DFT results

formula, system, theory, shortest Ru-Si distance from the solute [Å], shortest Ru-W distance from the solute [Å], Bader charge of the Ru solute [e], Hirshfeld magnetic moment of the Ru solute [μB], Voronoi volume of the Ru solute [Å³]
C11b WSi2 with Ru substituted on Si sites at the (112)[1-10] symmetric tilt grain boundary, "site of lowest segregation energy, one solute atom per 0.82 nm²", r2SCAN meta-GGA, 2.31, 2.62, -0.58, 0.00, 15.5